We ran r2SCAN on ordered Rb₀.₅Cs₀.₅Au₂As₀.₅P₀.₅ (No. 22) and found that its computed band gap is 1.3 eV.
When a (010) film of Sc2PtPdGa4 (about 8 Å thick (on the ordered crystal's own axes), with In for the outermost Ga) is calculated with PBEsol, the mean distance to the nearest neighbour is 2.597 Å, the height between the outermost atoms is 7.633 Å and the distance from a replaced site to the nearest atom of the rest of the film is 2.638 Å.
When the point defect v_Rh× in cubic perovskite Rh₃ScB (35-atom cell) is calculated with HSE06, the density of states within about 0.4 eV of the Fermi level is 0.359 states/eV per atom.
We ran r²SCAN+D3(BJ) on the point defect v_P× (site 1 of 4) in P (No. 38) (24-atom cell, from the pure elements) and found that its formation energy is 0.9 eV.
We ran PBEsol on HfFe₂PbO₆ (No. 38) (remark: not the ground state) and found that its largest spin moment on one atom is 3.650 μB.
We ran HISS on a nanosheet of Sn₃S₄Se₂ (No. 146) (1 layer) and found that its electron effective mass is 0.33 m_e.
When the (010) surface of Ti4CoAl3 (Cm) (6.0 Å film) is calculated with r2SCAN, the mean distance to the nearest neighbour is 2.461 Å and the shortest distance between two atoms is 2.215 Å.
We ran AM05 on the point defect Ti_Zr× (site 1 of 2) in MoZr₂Ti₂C₅ (No. 160) (40-atom cell, from the pure elements) (remark: doubtful: it includes the strain energy of another functional's geometry) and found that its formation energy is 0.2 eV.
When Hf4Ti4C5 (R3m) is calculated with AM05 (remark: doubtful: the average over energy may be far from the value at the Fermi level itself, and can even change the other way), the density of states within about 0.4 eV of the Fermi level is 0.480 states/eV per atom.
We ran r2SCAN on the point defect Sn_Pt× (next to 4 Pd and 8 Pt) in SnPdPt₆ (No. 123) (32-atom cell, from the pure elements) (remark: doubtful) and found that its formation energy is -1.2 eV.
We ran r2SCAN on RhMo₂Ti₂ (No. 139) and found that its volume is 15 Å³/atom.
We ran r²SCAN+rVV10 on the point defect Li_Au (12-fold site) in Cu₂Au₇ (No. 189) (1 in 21) (remark: doubtful: it includes the strain energy of another functional's geometry) and found that its substitution energy is -1.2 eV.
We ran SevenNet-l3i5 (machine-learned potential) on the point defect P_C (next to 6 Ti) in Ti₄HfC₂N₃ (No. 160) (1 in 8) and found that its substitution energy is 0.8 eV.
When In substituting for Ir in IrCo3Ag3Cu (P-4m2) (1 in 4) is calculated with SevenNet-0 (machine-learned potential), the substitution energy is -1.3 eV.
When the (001) surface of SnS (No. 19) (19.4 Å film) is calculated with WC (remark: doubtful: it includes the strain energy of another functional's geometry), the surface energy is 0.3 J/m2.
We ran HISS on the (100) surface of PtCo₂Rh (No. 119) (3.7 Å film) and found that its density of states within about 0.2 eV of the Fermi level is 0.263 states/eV per atom, its spin polarisation near the Fermi level is -6.14 % and its largest spin moment on one atom is 2.519 μB.
We ran r2SCAN on the (100) surface of ZrMn₂Ge₂ (No. 139) (7.5 Å film) and found that its work function is 4.4 eV.
When the (010) surface of anticotunnite Mg₂Si (10.4 Å film) is calculated with r2SCAN, the mean distance to the nearest neighbour is 2.654 Å, the distance between the film's outermost nuclei is 8.650 Å and the shortest distance between two atoms is 2.596 Å.
When Zn substituting for Fe in FeMnAl2 (P4/mmm) (1 in 8) is calculated with optB86b-vdW (remark: doubtful: it includes the strain energy of another functional's geometry), the substitution energy is 1.3 eV.
We ran r2SCAN on Sn₂Pd₃Mg₂ (No. 160) and found that its lattice constant a is 4.516 Å and its lattice constant c is 21.88 Å.
When Ag4Al3 (R-3m) is calculated with r2SCAN, the density of states within about 0.2 eV of the Fermi level is 0.241 states/eV per atom.
We ran LDA on the point defect Sn_In (site 8 of 8) in GaIn₄Mg₂ (No. 1) (1 in 16) and found that its density of states within about 0.4 eV of the Fermi level is 0.406 states/eV per atom.
When the point defect Ga_Ag× in GaAgMg₂Ba (No. 107) (25-atom cell) is calculated with PBEsol, the density of states within about 0.4 eV of the Fermi level is 0.662 states/eV per atom.
When Rh₂TaMg (No. 139) is calculated with rev-vdW-DF2 (remark: doubtful: it includes the strain energy of another functional's geometry), the formation energy is -0.5 eV/atom.
When Nb2IrRh (P4/mmm) is calculated with BLYP, the density of states within about 0.4 eV of the Fermi level is 0.848 states/eV per atom.
When a neutral Al vacancy (site 3 of 3) in La2Au3GaAl4 (P-4m2) (30-atom cell) is calculated with PBEsol, the density of states within about 0.4 eV of the Fermi level is 0.534 states/eV per atom.
We ran HSE06 on the (010) surface of ordered Ga₀.₅Al₀.₅As₀.₅Sb₀.₅ (No. 25) (10.5 Å film) and found that its ionization potential is 5.1 eV.
We ran r2SCAN on the point defect v_O× (2-fold site) in AlNiScO₄ (No. 74) (28-atom cell) (remark: not the ground state; doubtful: a label or description may not fit the structure that was computed) and found that its mean outward shift of the defect site's first shell of neighbours is 0.005 Å.
When the (100) surface of MgRb₂CsBr₅ (No. 71) (5.2 Å film) is calculated with HISS, the electron affinity is 1.3 eV.
We ran DD-r²SCANH on a neutral Cl interstitial in AgTl2CrCl6 (C2/m) (30-atom cell) and found that its computed widest gap near the Fermi level is 2.767 eV, its computed gap between filled and empty levels is 0.630 eV, its net spin moment of the cell is 8 μB and its largest spin moment on one atom is 2.837 μB.
We ran vdW-DF2 on the point defect Ta_Cr in cubic Laves phase Cr₂Nb (1 in 16) and found that its density of states within about 0.4 eV of the Fermi level is 1.163 states/eV per atom.
When the point defect F_N (next to 3 Mo and 2 Zr) in MoZrN₂ (No. 187) (1 in 16) is calculated with PBEsol, the density of states within about 0.4 eV of the Fermi level is 0.438 states/eV per atom.